Calculated properties

1. zinc-blende gallium monoarsenide, Ga-site Au, net charge -2 e: r2SCAN gold–arsenic distance for the 4 closest arsenic neighbors 2.49 Å, harmonic gold–arsenic stretch constant for the 4 closest arsenic atoms 5.1 eV/Å²
2. aqueous oxidation of the Si-C bond of SiF3-CH3 (a cluster model of a low-k organosilicate) by H2O2 with F⁻, multi-step oxidation pathway, 3 extra explicit waters, 1 mol L⁻¹ pre-associated etchant: ωB97M-V/C-PCM//B3LYP-D4 (remark: this method missed its lab check; the change with temperature is unreliable; probably too high, as this functional overestimates saddles with a long O-O bond) log₁₀(k_TST/s⁻¹) per bond (80 °C, [preassociated etchant] = 1 M) -8.0
3. fourth transition state in the aqueous cleavage of the Si-O bond of Si(OH)F2-OSiH3 (a cluster model of SiO2) by acid hydrolysis with H3O⁺, 3 further explicit waters, etchant at 1 mol/L, associative path; at this point: Si-O breaks and H transfer: B3LYP-D4/C-PCM Si-O bond distance (bond to the leaving group) 2.400 Å, abs(ν_imag) 35 cm^-1
4. dissociation step Mo(NH₂)Cl₃(ad) → MoCl₃(ad) + NH₂(ad) on β-Mo₂N(001) with mixed Mo/N termination: r2SCAN+rVV10//rev-vdW-DF2 (remark: this method puts whole depositions too far uphill; may include the slab's own magnetism) ΔrE for separately adsorbed species 0.92 eV
5. Ti-for-Hf substitution at the (100)-plane 180° ferroelectric domain wall in o-phase (Pca2_1) HfO₂, same tetragonal distortion in both domains, no polar-layer offset, q = 0, defect at nonpolar parent coordinates (0, 0, 0), 51 Å² of DW per defect, DW motion without O leaving its cation tetrahedron: HSE06 on r2SCAN+rVV10 geometries (remark: not checked against measurements; the fixed cell favours places midway through a step; depends on the cell's width) migration barrier for the domain-wall step through the defect, easier direction 0.276 eV, Eb (wall step through the defect, harder direction) 0.277 eV, maximum cumulative energy rise as the domain wall passes the defect, easier direction 0.444 eV, overall energy barrier for the domain wall to pass the defect, harder direction 0.447 eV
6. a-SiO₂, one NO molecule, transition state at a single cell's bottleneck: centre to nearest atom of the empty glass 2.07 Å, ring composition 7 Si and 7 O, shortest guest–glass separation N···O 2.58 Å: r2SCAN+rVV10 (remark: a learned potential made the glass; the search can miss sites where the gas takes an electron or reacts) highest harmonic normal-mode frequency of the gas species with the glass network fixed 1960 cm^-1, ω_harm of the guest (2nd highest mode, fixed host) 250 cm^-1, 3rd highest harmonic frequency from the guest-only partial Hessian 210 cm^-1, 4th highest harmonic eigenfrequency of the guest with the glass immobilised 170 cm^-1, 5th highest harmonic eigenfrequency of the guest with the glass immobilised 130 cm^-1
7. N on O's site in amorphous In2O3, charge 0, with N bonded to In at 2.17 Å, In at 2.20 Å, In at 2.21 Å: r2SCAN (remark: a learned potential made the glass) atoms-in-molecules (AIM) charge on that nitrogen atom -1.14 e
8. m-Hf₀.₅Zr₀.₅O₂ (001) slab in vacuum (P21/c, 7 cation layers), Hf planes alternating with Zr planes, no capping or adsorbates: r2SCAN+rVV10 (remark: not checked against measurements) average cation Bader charge in cation layer 7 (counted from the surface with the higher vacuum level) 2.59 e
9. hydroxylated MgO(111), with 13.1 bridging OH per nm², C atom (in C2F3O2; bonded to 3 F and C) of the adsorbed product of the step OH* + CF3COOH → O2CCF3* + H2O, coverage 1.09 per nm²: HSE06 ΔSCF on r2SCAN+rVV10 geometries (remark: not checked against measurements; the product may have lower forms; less sure, as electrons probably drifted into a level that the hole pulls down) C 1s core-level shift with respect to C bound to 3 F and another C in gaseous CF₃COOH -3.14 eV
10. wurtzite AlN with Sb on 33.3% of the cation sites, stress-free, one quasi-random Al32Sb16N48 cell: HSE06 (remark: not checked against measurements) a-axis lattice constant 3.270 Å, c-axis lattice constant 5.337 Å
11. breaking of the germanium–germanium bond in Ge(GeH₃)(OH)₂-GeH₃ (a molecular model of germanium) by the OH⁻ anion with the N(CH₃)₄⁺ cation in water, 3 extra explicit H2O, [preassociated etchant] = 1 M, associative mechanism: LC-ωPBE-D3(BJ)/SMD//B3LYP-D4 (remark: this method missed its lab check; the change with temperature is unreliable; ωB97M-V's barriers for Ge and SiGe are far above those from measured etch rates) log₁₀(k_TST/s⁻¹) per bond (80 °C, [preassociated etchant] = 1 M) 0.6
12. gaseous V(O)Me3⁻, doublet, anion of: trimethyloxovanadium: ωB97X-D3(BJ) Hirshfeld charge on V 0.35 e, Hirshfeld charge on O -0.45 e, min. Hirshfeld charge per Me ligand -0.30 e, most positive Hirshfeld partial charge among the CH3 ligands -0.29 e, Hirshfeld spin on V 0.99, Hirshfeld spin on O -0.05
13. bare Rh(111) surface, surface Rh atom (bonded to 9 Rh, and to Ga of the adsorbate; level with the adsorbate-free surface's top heavy atom; one of 2 alike) beside reacted GaEt3 (split into C2H5Ga (on Rh) and 2 × C2H5 (on Rh)), surface coverage 1.01 nm⁻²: PBEsol ΔSCF on r2SCAN+rVV10 geometries (remark: its lab check passed, but had no case like this; other products may be lower) BE(Rh 3d5/2) relative to the Fermi edge with single-line experimental calibration 306.84 eV, ΔEB(Rh 3d5/2) relative to the substrate line -0.38 eV
14. bare RuAl (110) substrate, C atom (in CO; bonded to O, and to Ru of the surface) of reacted Co(CO)3(NO) (split into C2CoNO3 (on Al and Ru) and CO (on Ru)), surface coverage 1.00 nm⁻²: RPBE ΔSCF on r2SCAN+rVV10 geometries (remark: its lab check passed, but had no case like this; other products may be lower) BE(C 1s) relative to the Fermi edge with single-line experimental calibration 285.49 eV
15. gas-phase dissociative ionization e⁻ + TiCp2Cl → TiCpCl + Cp⁺ + 2 e⁻: B2GP-PLYP-D3(BJ)//ωB97X-D3(BJ) (remark: not checked against measurements) thermochemical threshold at 0 K 12.00 eV
16. breaking of the Si-N bond in a cluster model of SiCN, Si(NH₂)₃-N(CH₃)₂, on reaction with OH⁻ in the aqueous phase, explicit solvation by 3 further H2O, 1 mol dm⁻³ etchant, by an associative mechanism: PBE0-D3(BJ)/SMD//B3LYP-D4 (remark: this method missed its lab check; the change with temperature is unreliable; ωB97M-V's Si-N barriers are far below those from measured etch rates) log10 of the pseudo-first-order Eyring rate constant per bond in s⁻¹ at 80 °C and 1 mol/L etchant 0.8
17. O-segregated Mo(110)/Ti(0001) coincidence interface, Γ = 1/1.05 atoms/nm², 15:14 interface supercell, twisted by 0.4°, Ti lattice strained 1.4% and -0.6%: r2SCAN (remark: not checked against measurements; an idealized interface, with no sites tried inside the Ti; the partner has distorted; a lower, rearranged form isn't counted; the host has moments that may be an artifact) E_seg^FS, interstitial solute from bulk Mo to the Mo fracture surface (negative = bound) -4.15 eV
18. single Au atom on free-standing graphene with a double vacancy in its 555-777 reconstruction, adsorption site, 70-atom periodic sheet: r2SCAN+rVV10 E_vac − EF on the atom's side 4.67 eV
19. amorphous InGaZnO₄, Zn atom (bonded to 4 O; 3.40 Å from the defect) at interstitial H (charge -1; as H on metal; nearest metals Ga at 1.6 Å, Ga at 2.1 Å, Zn at 3.3 Å, In at 3.3 Å and Ga at 3.3 Å): r2SCAN (remark: such values missed their lab check; a learned potential made the glass; usually not the lowest form at this charge) ⁶⁷Zn quadrupole coupling constant (C_Q) 29.3 MHz, EFG asymmetry parameter η 0.28
20. AlCl3 adsorbed on hydroxylated monoclinic HfO2(-111), with 2.3 terminal OH and 2.3 bridging OH per nm², coverage 0.76 per nm², intact: ωB97M-V//r2SCAN+rVV10 (remark: not checked against measurements; counts from the monomer, though the vapour can be largely dimers) binding energy to the surface (negative if bound) -3.44 eV
21. the reaction TaH3Cp2* + H* → TaH3(Cp)* + CpH* on Si-terminated TaSi2(10-12): harmonic transition-state theory on rev-vdW-DF2 (remark: this method missed its lab check on barriers; the surface itself rearranges; a lower path, on which other bonds change too, may exist; only an estimate, as no saddle converged; further bonds break past the saddle) log10 of the reverse reaction rate per site in s⁻¹ at unit coverages and 300 °C -10.6
22. reactant complex of the gas-phase reaction Hf(CH3O)(MeCp)2(CH3) + SiH3NHSiH3 → Hf(N(SiH3)2)(MeCp)2(CH3) + CH3OH, singlet; second reactant: a molecular model of an imide bridge; surface modeled: silicon nitride: r2SCAN-D4//ωB97X-D3(BJ) (remark: not checked against measurements) enthalpy relative to the separated reactants at 298 K -29.5 kJ/mol
23. initially bare wurtzite ZnO(101̄0) with 3.0 O/nm² each replaced by 2 Br, lateral cell area of 1.34 nm²: r2SCAN+rVV10 (remark: a rebuilt layer, which a real surface needn't reach) mean net atomic charge (Bader) before modification, surface Zn that gains 1 added Br neighbors 1.27 e, mean atoms-in-molecules (AIM) Bader charge after the modification for surface Zn having 1 added Br in its coordination shell 1.24 e, dbb(Zn–O), mean over intact back bonds, before modification, surface Zn bonded to 1 added Br 1.938 Å, avg. Zn-O back bond length, modified surface, intact bonds, surface Zn with 1 added Br 1.943 Å
24. the gas-phase dissociative ionization e⁻ + SiHMe2Cl → SiHMe2 + Cl⁺ + 2 e⁻: CCSD(T)//ωB97X-D3(BJ) (remark: not checked against measurements) thermochemical threshold at 0 K 17.82 eV